DFT results

formula; case; method; remark; minimum Mo–Mo bond length [Å]; largest bond length d(Mo–Mo) [Å]; d_min(Mo_surf–C_ads) [Å]; length of the longest molybdenum–carbon bond to the adsorbed species [Å]
adsorbate-free Mo(110); "surface Mo atom (bonded to 10 Mo, and to 3 C of the adsorbate; 0.1 Å above the adsorbate-free surface's top heavy atom) beside the adsorbed product of the step RuCp2 → Ru(C5H5)* + C5H5*, coverage 0.89 × 10¹⁴ cm⁻²"; r2SCAN+rVV10; the product may have lower forms; 2.72; 3.19; 2.25; 2.56